First-principles data

DFT (PBE) run on Ti4CrC5 (space group C2/m) finished: net spin moment = 0.0 μB/atom
PBE+U run on CaCo2B2O6 (space group I4cm, tetragonal) finished: net spin moment = 0.0 μB/atom